Simulation summary

- HfFeMnN3 in P6_3mc: r²SCAN heat of formation -0.93 eV/atom
- FeYSi2 in Cmcm: GGA-PBEsol heat of formation -0.76 eV/atom
- Sc2FeTlNaS5 in P3m1: r²SCAN magnetization M 0.00 μB per atom
- SnBe4S4 in R3m: r²SCAN+rVV10 calculated band-gap energy 0.00 eV
- Hf3TaFe8 in P3m1: r²SCAN with spin-orbit coupling, self-consistent MAE per unit volume K in r2SCAN with self-consistent spin-orbit coupling -1.28 MJ/m³, magnetocrystalline anisotropy energy (MAE) per magnetic atom from self-consistent r²SCAN calculations -0.171 meV
- ScCsGeSe4 in I-4: G0W0 with the Bethe-Salpeter equation (from r²SCAN) lowest direct excitonic transition energy from G₀W₀ and the Bethe–Salpeter equation 3.06 eV, calculated electron–hole binding energy counted in the optical gap E_opt 0.94 eV
- Al5Be19Fe5B in R3m: r²SCAN highest magnetic moment on any atom 1.83 Bohr magnetons, spontaneous magnetization 0.00 T, modulus of the electron spin polarization P(EF) 0.00 %, E(lowest non-FM order) − E(FM) -73 meV per magnetic atom
- WTiMgO6 in P3: r²SCAN average volume per atom 10.7 Å^3/atom
- Ni2Mg5O8 in I4/mmm: r²SCAN+U average volume per atom 9.6 Å^3/atom
- Zn3Co3C (211) in Fd-3m, no spin: GGA-PBEsol surface formation energy 1.45 J/m²
- aluminium fluoride in R3m: DD-r²SCANH DD-r²SCANH direct–fundamental gap difference Eg,dir − Eg 0.00 eV
- L12 trinickel silicide: r²SCAN average volume per atom 10.4 Å^3/atom
- Ir2Sc2B in P2/m: r²SCAN crystal density 11.03 g/cm³, E_hull (compound itself excluded from the hull) 95 meV/atom, cohesive energy (E_coh) 6.63 eV/atom, DOS(EF) 0.37 per eV per atom
- Zn2Pt3BaP2 in P-3m1: r²SCAN weight loss as zinc in the first decomposition step 3.6 %
- MnMo2B4 in Immm: r²SCAN bulk modulus B0 261 GPa
- Pd3CoS (02-21) in R-3c: r²SCAN surface formation energy 1.07 J/m²